formula, case, theory, remark, result
"AlN (wurtzite), Ga content 4.17% and Lu content 4.17% of cation sites", "fully relaxed, single Al44Ga2Lu2N48 SQS", HSE06, not checked against measurements, lattice constant a 3.135 Å; lattice constant c 5.001 Å
amorphous Al2O3 with 7.2 OH per nm², "reaction [C4H9O3P]H* + Hf(NMe2)4 → [C4H9O3P]Hf(NMe2)3* + HNMe2 (Hf(NMe2)4 = tetrakis(dimethylamido)hafnium) at a full inhibitor layer of butylphosphonic acid (bound by BuPO3H2 + OH* → PC4H10O3* + H2O; 5.4 per nm²), 1.11 nm² cell, gas at 10 Pa", transition-state theory on r2SCAN+rVV10, "not checked against measurements; a chelated product may be lower; a product has no bond to the surface, and might desorb; one patch of a glass that a learned potential made; other bonds change too; the reference layer relaxed to a lower form; the slab has a lower form; with estimated vibrations", Arrhenius activation energy of desorption of the gaseous product (250 °C) 0.64 eV; log10 of the prefactor of desorption of the gaseous product in s⁻¹ (250 °C) 16.8; log10 of the rate constant of desorption of the gaseous product in s⁻¹ (250 °C) 10.7
[Pb(H2O)6]²⁺ + CH2N5⁻ = [Pb(CH2N5)(H2O)4]⁺ + 2 H2O (aqueous), "ligand, in any protonation state: 5-aminotetrazolate", ωB97M-V/C-PCM//B3LYP-D4 with no outer waters, the same calculation in ωB97M-V/SMD missed its lab check, log10 of the binding constant at 25 °C 8.0
a-InGaZnO4 at a low density of 5.53 g/cm³, "O atom (bonded to 2 In and 1 Zn; 3.87 Å from the defect) at an O vacancy (charge 0; the missing O was bonded to 3 In; nearest metals In at 1.8 Å, In at 2.3 Å, In at 2.3 Å, Ga at 3.6 Å and Zn at 3.6 Å)", LAK on r2SCAN geometries, such values missed their lab check; a learned potential made the glass, quadrupole coupling C_Q of ¹⁷O 3.39 MHz